DFT results

Compound; Space group; Case; Theory; Density of states within about 0.2 eV of the Fermi level [states/eV per atom]; Mean Fermi velocity [10⁵ m/s]; Energy relative to the unstrained cell [meV/atom]; Uniaxial stress, positive in tension [GPa]
VMoN2; #187; uniaxial strain ∥ [11-20]: +1.5%; DFT-PBE; 0.502; 3.998; 3.423; 7.998